Calculated properties

CuZnSTe(11-20) slab (R3m), 3.8 Å film | r2SCAN | electronic density of states near the Fermi level (within about 0.2 eV): 0.405 states/eV per atom
GaAl5AsP5 (Pmm2) | PBE | volume per atom: 21 Å3/atom